Computed values

MnPTe3, two-dimensional structure
functional: r2SCAN meta-GGA
WF: 4.77 eV

ZrTiSe4 (zirconium titanium selenide), two-dimensional structure
functional: DFT (PBE)
WF: 5.33 eV

NbSe2 (niobium selenide), two-dimensional structure
functional: DFT-LDA
WF: 5.77 eV

C, two-dimensional structure
functional: r2SCAN meta-GGA
remark: doubtful
WF: 4.27 eV